Computed values

HISS predicts that a (001) film of Hf2IrPd (about 9 Å thick (on the ordered crystal's own axes), with Ni for the outermost Ir) has a calculated energy band gap of 0.00 eV. DFT-r2SCAN predicts that VZr₄N₄ in I4/m has a volume per atom of 12.6 Å³/atom. DFT-r2SCAN gives MgSc₂S₄ in Fd3̄m an enthalpy of formation of -2.07 eV per atom. WC gives an Al-for-Ge substitution in CdGePAs in C2 (1 in 10) (remark: doubtful: it includes the strain energy of another functional's geometry) a substitution energy of -0.46 eV. WC predicts that the (110) surface of ZnW₂Ti₃ in P4/mmm (6.7 Å film) has a N(E) within ~0.2 eV of E_F of 1.305 states/eV per atom. DFT-r2SCAN predicts that SnZnCs₂TeSe₃ in Cm has a polycrystalline transverse sound velocity of 1.510 km/s and an elastic Debye temperature θ_D of 153.6 K. optB88-vdW predicts that the (11-20) surface of Hf6ZrTi2 in P6/mmm (9.7 Å film) has a N(E) within ~0.2 eV of E_F of 1.422 states/eV per atom. r²SCAN+D3(BJ)-ATM predicts that a neutral missing Ba atom in AgBa₂O₆I in R3̄ (40-atom cell, from the pure elements) has an energy of formation of 9.30 eV. DFT-PBEsol predicts that a Pt-for-Nb substitution in fergusonite NbGdO₄ (1 in 4) has a net spin magnetisation per cell of 29 Bohr magnetons and a maximum site-projected spin moment of 6.875 Bohr magnetons. LAK gives the neutral Sb self-interstitial in InB₄PSb₄ in I4̄ (30-atom cell, from the pure elements) (remark: doubtful: it includes the strain energy of another functional's geometry) an energy of formation of 6.37 eV. DFT-HSE06 predicts that the (010) surface of Nb₁₁Hf in Cmmm (7.0 Å film) (remark: doubtful: it includes the strain energy of another functional's geometry) has a surface energy γ of 2.31 J m⁻². DFT-r2SCAN gives an Al-for-Sn substitution (site 2 of 4) in Sn₈InCuAu₆ in P3̄m1 (1 in 24) a lattice parameter a of 4.250 Å, a unit-cell parameter c of 23.88 Å, a mean distance between the dopant and its 6 nearest neighbours of 2.722 Å and a relative change in volume per atom of -0.838 %. DFT-r2SCAN gives a Tl-for-Hg substitution in HgCu₂GeSe₂Te₂ in C2 (1 in 4) a substitution energy of 0.31 eV. PBEsol+D3(BJ) gives a (110)-oriented film of SnCaO₃ (about 12 Å thick (on the ordered crystal's own axes), with Ba for the outermost Ca) (remark: doubtful: the cells may differ in a second way, such as a distortion that only some of them made, so their differences needn't come from the stated change) an EA of 2.24 eV. DFT-HSE06 predicts that a Ca-for-Sn substitution in Sn₂Ru in I4/mcm (1 in 16) has a N(E) within ~0.4 eV of E_F of 0.464 states/eV per atom. PET-OMAD-S (machine-learned potential) predicts that ordered YIn₀.₂Al₀.₈ in P4/mmm (remark: without LO-TO splitting) has an ω_max(Γ) of 236 cm-1. PBEsol+D3(BJ) predicts that the (112̄0) surface of Al₂BP₂As in P3m1 (5.5 Å film) (remark: doubtful: it includes the strain energy of another functional's geometry) has a surface energy γ of 1.29 J m⁻². r²SCAN+rVV10 gives an Au-for-W substitution in WO₃ in P4̄2₁m (1 in 8) a maximum site-projected spin moment of 0.114 Bohr magnetons. AM05 gives Ni₅As₂ in C2/c a N(E) within ~0.4 eV of E_F of 0.669 states/eV per atom. N12-SX predicts that a (110)-oriented film of AlNiLaMg (about 8 Å thick (on the ordered crystal's own axes), with Tl for the outermost Al) has a N(E) within ~0.2 eV of E_F of 0.493 states/eV per atom. mBEEF predicts that the neutral As self-interstitial in AlGa₂N₂As in Pm (24-atom cell) has a N(E) within ~0.4 eV of E_F of 0.110 states/eV per atom. DFT-r2SCAN gives Ga₄Ru₄Ca₃ in I4̄3m a lattice parameter a of 7.625 Å. MACE-MPA-0 (machine-learned potential) gives a neutral Bi antisite on the Se site in BiScSe in P4/nmm (24-atom cell, from the pure elements) an energy of formation of 2.06 eV. DFT-HSE06 predicts that a neutral missing S atom (4-fold site) in PdV₄S₈ in I4̄m2 (26-atom cell, from the pure elements) (remark: doubtful: it includes the strain energy of another functional's geometry) has an energy of formation of -3.75 eV. DFT-HSE06 predicts that the (112̄0) surface of SnCdPb₂Te₄ in R3m (6.7 Å film) has a mean nearest-neighbour distance of 2.903 Å, a film thickness measured between the outermost atomic centers of 4.677 Å and a min. internuclear distance of 2.699 Å. DFT-HSE06 gives AgPt₂Mo in P4/mmm (remark: doubtful: it includes the strain energy of another functional's geometry) an enthalpy of formation of -0.24 eV per atom. MVS predicts that the (010) surface of Au₃Sb₂ in Pbam (8.4 Å film) has a N(E) within ~0.2 eV of E_F of 0.367 states/eV per atom. DFT-r2SCAN gives LiPtSr₂ in Cm a N(E) within ~0.4 eV of E_F of 0.566 states/eV per atom. DFT-HSE06 predicts that an Au-for-Rh substitution (site 1 of 3) in Rh₃Ir₃Sc₂B₄ in P2/m (1 in 6) (remark: doubtful: it includes the strain energy of another functional's geometry) has a substitution energy of 2.28 eV. r²SCAN+D3(BJ) gives Cu substituting for Zn in CdZnI4 in P-4m2 (1 in 4) (remark: doubtful) a net spin magnetisation per cell of 0.333 Bohr magnetons and a maximum site-projected spin moment of 0.129 Bohr magnetons. r²SCAN+rVV10 gives a two-dimensional crystal of Pb₄O₂SBr₂ in C2/m (1 layer) a mean nearest-neighbour distance of 2.505 Å, a thickness excluding van der Waals radii of 6.043 Å, a lattice parameter a of 4.040 Å and a lattice constant b of 15.52 Å. MS2 predicts that a neutral Se vacancy in CaSeO4 in I41/a (24-atom cell) has a net spin magnetisation per cell of 2 Bohr magnetons and a maximum site-projected spin moment of 0.495 Bohr magnetons.